Compound  System  Functional  Remark  Passivation reaction energy (negative if exothermic) exchanging atoms with orthorhombic S8 (Fermi level at mid-gap of GaN) [eV]  Passivation reaction energy (negative if exothermic) from H2S, releasing H2 (Fermi level at mid-gap of GaN) [eV]
Ga dangling bond with N_3 back-bonding and an added S, near the SiO2/GaN interface on the polar faces  0.7 Å into the GaN from its (0001) gallium-face interface with SiO2 (interface 1)  HSE06  one site in one model; the site was built around H, so may be tight; a lower structure may be missing; the passivant also bonds to other atoms; not checked against measurements  0.18  0.60